Simulation summary

Calculations on a (213)-oriented surface of MgBeSn<sub>2</sub>P<sub>4</sub> [I-4, no. 82] with r²SCAN (remark: may be polar) yield a surface energy of 0.94 J/m^2.